A neutral nitrogen interstitial defect in tetragonal Ti2NbZn (#139) (36-atom cell) was studied in DFT (r2SCAN), where its N(E) within ~0.4 eV of E_F equals 0.896 states/eV per atom.

Strontium on the magnesium site (4-fold site) in majindeite (Mg2Mo3O8) (1 in 4) was studied in DFT-PBEsol (remark: doubtful: this method may have relaxed the cell to another structure than the given one), where its N(E) within ~0.4 eV of E_F equals 0.096 states/eV per atom.

Gold on the germanium site in cubic Mn3Ge (#221) (1 in 8) was studied in DFT (LDA), where its N(E) within ~0.4 eV of E_F equals 1.269 states/eV per atom, its spin polarization around the Fermi energy equals 41.36 %, its total spin magnetic moment of the cell equals 35.15 μB and its largest local spin magnetic moment μ_spin equals 1.575 μB.

Within r2SCAN+rVV10, platinum on the palladium site (site 1 of 2) in D022 Pd3In (1 in 24) is found to have a N(E) within ~0.4 eV of E_F of 0.493 states/eV per atom.

Within DFT (LDA), C15 terbium dialuminide is found to have a N(E) within ~0.4 eV of E_F of 2.994 states/eV per atom, a spin polarization around the Fermi energy of -82.62 % and a largest local spin magnetic moment μ_spin of 5.926 μB.

Within DFT-PBEsol, a neutral tin vacancy in cubic K2NbSnO6 (#225) (40-atom cell) is found to have a N(E) within ~0.4 eV of E_F of 0.339 states/eV per atom.

Copper on the ruthenium site (next to 6 Co and 6 Ru) in rhombohedral Ru2Co3Ni2 (#160) (25% Cu) was studied in DFT (r2SCAN), where its N(E) within ~0.4 eV of E_F equals 1.099 states/eV per atom, its spin polarization around the Fermi energy equals -40.00 %, its total spin magnetic moment of the cell equals 15.22 μB and its largest local spin magnetic moment μ_spin equals 2.050 μB.

A neutral tantalum vacancy in rhombohedral Ta2Mo3 (#166) (35-atom cell) was studied in optB86b-vdW, where its N(E) within ~0.4 eV of E_F equals 0.659 states/eV per atom.

A neutral carbon-on-aluminum antisite defect (next to 6 Al and 6 Hf) in trigonal Hf3NbAl2C2 (#156) (32-atom cell) was studied in DFT-PBEsol, where its N(E) within ~0.4 eV of E_F equals 0.366 states/eV per atom.

Within r2SCAN-L, tetragonal Ta4CoP (#97) is found to have a N(E) within ~0.4 eV of E_F of 0.625 states/eV per atom.

Tantalum on the zirconium site in orthorhombic Hf2ZrRhAu2Al3 (#38) (1 in 4) was studied in r2SCAN+D3(BJ)-ATM, where its N(E) within ~0.4 eV of E_F equals 0.445 states/eV per atom.

A neutral titanium vacancy (site 2 of 2) in orthorhombic Ti3VO8 (#71) (36-atom cell) was studied in optB88-vdW, where its N(E) within ~0.4 eV of E_F equals 0.258 states/eV per atom, its total spin magnetic moment of the cell equals 0.000 μB and its largest local spin magnetic moment μ_spin equals 0.000 μB.